scalar-relativistic r2SCAN predicts that the isolated neutral Na–Cs diatomic system (lowest electronic state found) has a highest occupied one-electron energy level at an internuclear separation of 0.2 Å of -3.22 eV, a highest occupied one-electron energy level at an internuclear separation of 0.25 Å of -3.80 eV, a highest occupied one-electron energy level at an internuclear separation of 0.3 Å of -3.78 eV, a highest occupied one-electron energy level at an internuclear separation of 0.4 Å of -1.85 eV, a highest occupied one-electron energy level at an internuclear separation of 0.45 Å of -2.95 eV and a highest occupied one-electron energy level at an internuclear separation of 0.5 Å of -2.76 eV. scalar-relativistic r2SCAN gives an isolated pair of neutral Ge and Mo atoms (lowest electronic state found) a highest occupied one-electron energy level at an internuclear separation of 2.2 Å of -4.72 eV. scalar-relativistic r2SCAN predicts that the isolated neutral Kr–I diatomic system (lowest electronic state found) has a highest occupied one-electron energy level at an internuclear separation of 0.7 Å of -3.67 eV, a highest occupied one-electron energy level at an internuclear separation of 0.8 Å of -2.97 eV, a highest occupied one-electron energy level at an internuclear separation of 0.9 Å of -2.61 eV, a highest occupied one-electron energy level at an internuclear separation of 1 Å of -2.27 eV, a highest occupied one-electron energy level at an internuclear separation of 1.1 Å of -1.91 eV and a highest occupied one-electron energy level at an internuclear separation of 1.2 Å of -1.55 eV. scalar-relativistic r2SCAN gives the isolated neutral Sn–La diatomic system (lowest electronic state found) a highest occupied one-electron energy level at an internuclear separation of 1.4 Å of -3.16 eV, a highest occupied one-electron energy level at an internuclear separation of 1.5 Å of -2.90 eV, a highest occupied one-electron energy level at an internuclear separation of 1.6 Å of -2.85 eV, a highest occupied one-electron energy level at an internuclear separation of 1.8 Å of -3.06 eV, a highest occupied one-electron energy level at an internuclear separation of 2 Å of -3.08 eV and a highest occupied one-electron energy level at an internuclear separation of 2.2 Å of -3.27 eV. scalar-relativistic r2SCAN gives an isolated pair of neutral Si and Zr atoms (lowest electronic state found) a highest occupied one-electron energy level at an internuclear separation of 1.8 Å of -4.11 eV, a highest occupied one-electron energy level at an internuclear separation of 2 Å of -4.20 eV and a highest occupied one-electron energy level at an internuclear separation of 2.2 Å of -4.35 eV. scalar-relativistic r2SCAN predicts that an isolated pair of neutral Ca atoms (lowest electronic state found) has a highest occupied one-electron energy level at an internuclear separation of 0.5 Å of -5.22 eV, a highest occupied one-electron energy level at an internuclear separation of 0.6 Å of -6.15 eV, a highest occupied one-electron energy level at an internuclear separation of 0.7 Å of -5.39 eV, a highest occupied one-electron energy level at an internuclear separation of 0.8 Å of -4.03 eV, a highest occupied one-electron energy level at an internuclear separation of 0.9 Å of -4.35 eV and a highest occupied one-electron energy level at an internuclear separation of 1 Å of -3.74 eV. scalar-relativistic r2SCAN predicts that the isolated neutral Se–Rb diatomic system (lowest electronic state found) has a highest occupied one-electron energy level at an internuclear separation of 2.2 Å of -4.54 eV and a highest occupied one-electron energy level at an internuclear separation of 2.4 Å of -4.31 eV. scalar-relativistic r2SCAN predicts that the isolated neutral Ar–In diatomic system (lowest electronic state found) has a highest occupied one-electron energy level at an internuclear separation of 1.2 Å of -2.82 eV, a highest occupied one-electron energy level at an internuclear separation of 1.3 Å of -2.78 eV, a highest occupied one-electron energy level at an internuclear separation of 1.4 Å of -2.73 eV, a highest occupied one-electron energy level at an internuclear separation of 1.5 Å of -2.69 eV, a highest occupied one-electron energy level at an internuclear separation of 1.6 Å of -2.66 eV and a highest occupied one-electron energy level at an internuclear separation of 1.8 Å of -2.65 eV. scalar-relativistic r2SCAN predicts that a free nickel atom (lowest spin-unrestricted state found) (remark: depends on how its open shell is filled) has a highest occupied orbital energy of -4.99 eV. scalar-relativistic r2SCAN predicts that the isolated neutral Sc–Xe diatomic system (lowest electronic state found) has a highest occupied one-electron energy level at an internuclear separation of 0.6 Å of -3.47 eV, a highest occupied one-electron energy level at an internuclear separation of 0.7 Å of -2.49 eV, a highest occupied one-electron energy level at an internuclear separation of 0.8 Å of -2.93 eV, a highest occupied one-electron energy level at an internuclear separation of 0.9 Å of -3.25 eV, a highest occupied one-electron energy level at an internuclear separation of 1 Å of -3.63 eV and a highest occupied one-electron energy level at an internuclear separation of 1.1 Å of -4.12 eV. scalar-relativistic r2SCAN gives the isolated neutral Ne–In diatomic system (lowest electronic state found) a highest occupied one-electron energy level at an internuclear separation of 3 Å of -3.02 eV. scalar-relativistic r2SCAN gives the isolated neutral Ga–In diatomic system (lowest electronic state found) a highest occupied one-electron energy level at an internuclear separation of 2.2 Å of -4.51 eV and a highest occupied one-electron energy level at an internuclear separation of 2.4 Å of -4.29 eV. scalar-relativistic r2SCAN predicts that the isolated neutral Zr–Mo diatomic system (lowest electronic state found) has a highest occupied one-electron energy level at an internuclear separation of 0.7 Å of -3.68 eV, a highest occupied one-electron energy level at an internuclear separation of 0.8 Å of -3.94 eV, a highest occupied one-electron energy level at an internuclear separation of 0.9 Å of -4.61 eV, a highest occupied one-electron energy level at an internuclear separation of 1 Å of -6.18 eV, a highest occupied one-electron energy level at an internuclear separation of 1.1 Å of -5.67 eV and a highest occupied one-electron energy level at an internuclear separation of 1.2 Å of -4.87 eV. scalar-relativistic r2SCAN gives an isolated pair of neutral Ca and Cd atoms (lowest electronic state found) a highest occupied one-electron energy level at an internuclear separation of 1.2 Å of -3.66 eV, a highest occupied one-electron energy level at an internuclear separation of 1.3 Å of -3.52 eV, a highest occupied one-electron energy level at an internuclear separation of 1.4 Å of -3.36 eV, a highest occupied one-electron energy level at an internuclear separation of 1.5 Å of -3.20 eV, a highest occupied one-electron energy level at an internuclear separation of 1.6 Å of -3.05 eV and a highest occupied one-electron energy level at an internuclear separation of 1.8 Å of -3.43 eV. scalar-relativistic r2SCAN predicts that the isolated neutral Zr–Ru diatomic system (lowest electronic state found) has a highest occupied one-electron energy level at an internuclear separation of 0.3 Å of -3.15 eV, a highest occupied one-electron energy level at an internuclear separation of 0.35 Å of -2.98 eV, a highest occupied one-electron energy level at an internuclear separation of 0.4 Å of -2.04 eV, a highest occupied one-electron energy level at an internuclear separation of 0.45 Å of -3.24 eV, a highest occupied one-electron energy level at an internuclear separation of 0.5 Å of -3.07 eV and a highest occupied one-electron energy level at an internuclear separation of 0.6 Å of -2.72 eV. scalar-relativistic r2SCAN gives the isolated neutral Li–Ge diatomic system (lowest electronic state found) a highest occupied one-electron energy level at an internuclear separation of 1.3 Å of -4.24 eV, a highest occupied one-electron energy level at an internuclear separation of 1.4 Å of -4.08 eV, a highest occupied one-electron energy level at an internuclear separation of 1.5 Å of -4.06 eV, a highest occupied one-electron energy level at an internuclear separation of 1.6 Å of -4.23 eV, a highest occupied one-electron energy level at an internuclear separation of 1.8 Å of -4.50 eV and a highest occupied one-electron energy level at an internuclear separation of 2 Å of -4.29 eV. scalar-relativistic r2SCAN gives the isolated neutral W–Hg diatomic system (lowest electronic state found) a highest occupied one-electron energy level at an internuclear separation of 1.6 Å of -4.12 eV, a highest occupied one-electron energy level at an internuclear separation of 1.8 Å of -3.97 eV, a highest occupied one-electron energy level at an internuclear separation of 2 Å of -3.76 eV, a highest occupied one-electron energy level at an internuclear separation of 2.2 Å of -4.02 eV, a highest occupied one-electron energy level at an internuclear separation of 2.4 Å of -4.18 eV and a highest occupied one-electron energy level at an internuclear separation of 2.6 Å of -4.27 eV. scalar-relativistic r2SCAN predicts that a neutral Cr atom interacting with a second neutral Cr atom in vacuum (lowest electronic state found) has a highest occupied one-electron energy level at an internuclear separation of 1.1 Å of -3.97 eV, a highest occupied one-electron energy level at an internuclear separation of 1.2 Å of -4.06 eV, a highest occupied one-electron energy level at an internuclear separation of 1.3 Å of -4.15 eV, a highest occupied one-electron energy level at an internuclear separation of 1.4 Å of -4.30 eV, a highest occupied one-electron energy level at an internuclear separation of 1.5 Å of -4.44 eV and a highest occupied one-electron energy level at an internuclear separation of 1.6 Å of -4.57 eV. scalar-relativistic r2SCAN gives the isolated neutral He–Sr diatomic system (lowest electronic state found) a highest occupied one-electron energy level at an internuclear separation of 0.3 Å of -3.90 eV, a highest occupied one-electron energy level at an internuclear separation of 0.35 Å of -3.57 eV, a highest occupied one-electron energy level at an internuclear separation of 0.4 Å of -3.13 eV, a highest occupied one-electron energy level at an internuclear separation of 0.45 Å of -2.80 eV, a highest occupied one-electron energy level at an internuclear separation of 0.5 Å of -2.60 eV and a highest occupied one-electron energy level at an internuclear separation of 0.6 Å of -3.69 eV. scalar-relativistic r2SCAN gives the isolated neutral V–Se diatomic system (lowest electronic state found) a highest occupied one-electron energy level at an internuclear separation of 2 Å of -4.39 eV. scalar-relativistic r2SCAN gives the isolated neutral Na–Ni diatomic system (lowest electronic state found) a highest occupied one-electron energy level at an internuclear separation of 1.6 Å of -3.54 eV, a highest occupied one-electron energy level at an internuclear separation of 1.8 Å of -3.36 eV, a highest occupied one-electron energy level at an internuclear separation of 2 Å of -3.12 eV and a highest occupied one-electron energy level at an internuclear separation of 2.2 Å of -2.85 eV. scalar-relativistic r2SCAN gives the isolated neutral K–W diatomic system (lowest electronic state found) a highest occupied one-electron energy level at an internuclear separation of 0.7 Å of -5.67 eV, a highest occupied one-electron energy level at an internuclear separation of 0.8 Å of -4.96 eV, a highest occupied one-electron energy level at an internuclear separation of 0.9 Å of -4.87 eV, a highest occupied one-electron energy level at an internuclear separation of 1 Å of -4.67 eV, a highest occupied one-electron energy level at an internuclear separation of 1.1 Å of -4.36 eV and a highest occupied one-electron energy level at an internuclear separation of 1.2 Å of -4.40 eV. scalar-relativistic r2SCAN gives an isolated pair of neutral Ti and Ir atoms (lowest electronic state found) a highest occupied one-electron energy level at an internuclear separation of 0.7 Å of -3.18 eV, a highest occupied one-electron energy level at an internuclear separation of 0.8 Å of -2.91 eV, a highest occupied one-electron energy level at an internuclear separation of 0.9 Å of -2.97 eV, a highest occupied one-electron energy level at an internuclear separation of 1 Å of -3.06 eV, a highest occupied one-electron energy level at an internuclear separation of 1.1 Å of -3.10 eV and a highest occupied one-electron energy level at an internuclear separation of 1.2 Å of -3.06 eV. scalar-relativistic r2SCAN predicts that an isolated pair of neutral Be and Te atoms (lowest electronic state found) has a highest occupied one-electron energy level at an internuclear separation of 0.9 Å of -6.77 eV, a highest occupied one-electron energy level at an internuclear separation of 1 Å of -6.56 eV, a highest occupied one-electron energy level at an internuclear separation of 1.1 Å of -6.49 eV, a highest occupied one-electron energy level at an internuclear separation of 1.2 Å of -6.53 eV, a highest occupied one-electron energy level at an internuclear separation of 1.3 Å of -6.64 eV and a highest occupied one-electron energy level at an internuclear separation of 1.4 Å of -6.80 eV.